Calculated properties

Formula  Case  Method  Remark  Result
amorphous TiO₂ with 4.1 OH per 100 Å² of surface  reaction [C6H6N]* + MoCl5 → Cl* + [C6H6N]MoCl4 at a full inhibitor layer of aniline (bound by aniline + OH* → C6H6N* + H2O; 2.7 per nm²), 1.46 nm² supercell, gas pressure 10 Pa  transition-state theory on rev-vdW-DF2//r2SCAN+rVV10  not checked against measurements; from a constrained structure, not a true saddle; its electronic state is in doubt; one patch of a glass that a learned potential made; the products lie above the transition state; with estimated vibrations  Ea(from adsorbed state, 400 °C) in the Arrhenius rate law 0.06 eV; log10 of the rate constant from the adsorbed state in s⁻¹ at 400 °C 12.7
amorphous SiO₂ with 4.1 OH per 100 Å² of surface  reaction O-H* + HfI4 → O-HfI3* + HI at a full inhibitor layer of trimethoxy(propyl)silane (bound by Si(nPr)(OMe)3 + H* → SiC5H13O2* + CH4O; 2.8 per nm²), less one molecule per cell,, 1.45 nm² supercell, gas pressure 10 Pa  transition-state theory on HSE06-D3(BJ)//r2SCAN+rVV10  not checked against measurements; one patch of a glass that a learned potential made; the slab has a lower form; with estimated vibrations  Ea(from adsorbed state, 250 °C) in the Arrhenius rate law 0.46 eV; log10 of the rate constant from the adsorbed state in s⁻¹ at 250 °C 8.7; log10 of the back-reaction rate constant in s⁻¹ at 250 °C 8.8; lg(k_des/s⁻¹) for gaseous product desorption, T = 250 °C 11.8; log10 of the reaction probability per surface collision at 250 °C 0.0
amorphous MoO3 with 4.1 OH per nm² (a model of molybdenum's native oxide), carrying the product of O-H* + MoO2Cl2 → O-MoO2Cl* + HCl  reaction MoO2Cl* + H2 → MoHO2* + HCl, 1.46 nm² supercell, gas pressure 10 Pa  transition-state theory on optB88-vdW//r2SCAN+rVV10  not checked against measurements; an approximate top, which may be no true saddle; one patch of a glass that a learned potential made; the precursor's own reaction is doubtful; with estimated vibrations  Ea(from adsorbed state, 250 °C) in the Arrhenius rate law 1.29 eV; log10 of the rate constant from the adsorbed state in s⁻¹ at 250 °C -3.1; log10 of the back-reaction rate constant in s⁻¹ at 250 °C 9.6; log10 of the reaction probability per surface collision at 250 °C -15.0
clean ruthenium (0001) surface  reaction [C4H9S]* + AlCl3 → Cl* + [C4H9S]AlCl2 at a full inhibitor layer of butanethiol (bound by BuSH → C4H9S* + ½ H2; 5.7 per nm²), 1.57 nm² supercell, gas pressure 10 Pa  transition-state theory on rev-vdW-DF2//r2SCAN+rVV10  not checked against measurements; from a constrained structure, not a true saddle; the top may be a constrained point on the way into the layer; with estimated vibrations  Ea(from adsorbed state, 250 °C) in the Arrhenius rate law 2.18 eV; log10 of the rate constant from the adsorbed state in s⁻¹ at 250 °C -7.5; log10 of the back-reaction rate constant in s⁻¹ at 250 °C 5.0; log10 of the reaction probability per surface collision at 250 °C -21.4
amorphous Al₂O₃ with 7.2 OH per 100 Å² of surface  reaction [C5H9O2]* + Mo(CO)6 → [C5H9O2]Mo(CO)5* + CO at a full inhibitor layer of pivalic acid (bound by tBuCOOH + OH* → C5H9O2* + H2O; 3.6 per nm²), 1.11 nm² supercell, gas pressure 10 Pa  transition-state theory on ωB97M-V//r2SCAN+rVV10  not checked against measurements; one patch of a glass that a learned potential made; the slab has a lower form; with estimated vibrations  Ea(from adsorbed state, 250 °C) in the Arrhenius rate law 1.65 eV; log10 of the rate constant from the adsorbed state in s⁻¹ at 250 °C -3.6; log10 of the back-reaction rate constant in s⁻¹ at 250 °C 8.3; log10 of the reaction probability per surface collision at 250 °C -17.2
4H-SiC(0001), with one H on each top Si atom  reaction Si-H* + Ru(EtCp)2 → Si-Ru(EtCp)* + EtCpH (Ru(EtCp)2 = bis(ethylcyclopentadienyl)ruthenium), 0.98 nm² cell, gas at 10 Pa  transition-state theory on optB88-vdW//r2SCAN+rVV10  r2SCAN+rVV10 missed its lab check on sticking probabilities; a lower path may exist; crowded by its periodic images; on the hexagonally stacked one of this polytype's two terraces; the saddle covers only part of the step; the saddle may be that of another motion  Ea(from adsorbed state, 250 °C) in the Arrhenius rate law 3.24 eV; log10 of the rate constant from the adsorbed state in s⁻¹ at 250 °C -18.6
amorphous HfO2 with 6.7 OH per nm²  reaction MoCl5 → MoCl4* + Cl* at a full inhibitor layer of acetic acid (bound by AcOH + OH* → C2H3O2* + H2O; 6.7 per nm²), 1.19 nm² cell, gas at 10 Pa  transition-state theory on optB88-vdW//r2SCAN+rVV10  not checked against measurements; from a constrained structure, not a true saddle; one patch of a glass that a learned potential made; with estimated vibrations  Ea(from adsorbed state, 400 °C) in the Arrhenius rate law 5.02 eV; log10 of the rate constant from the adsorbed state in s⁻¹ at 400 °C -24.4; log10 of the reaction probability per surface collision at 400 °C -33.6
NH/TiN(111) (1 ML, adsorbed at the next-layer N sites)  reaction N-H* + HfCl4 → N-HfCl3* + HCl, 0.93 nm² supercell, gas pressure 10 Pa  transition-state theory on optB88-vdW//r2SCAN+rVV10  r2SCAN+rVV10 missed its lab check on sticking probabilities  Ea(from adsorbed state, 250 °C) in the Arrhenius rate law 0.28 eV; log10 of the rate constant from the adsorbed state in s⁻¹ at 250 °C 10.2; log10 of the back-reaction rate constant in s⁻¹ at 250 °C 6.5; log10 of the reaction probability per surface collision at 250 °C 0.0